PtCu3Au (space group C2/c, #15); r2SCAN meta-GGA; colour CIELAB (L*) 82; colour CIELAB (a*) 1; colour CIELAB (b*) 5; colour CIELAB (C*) 5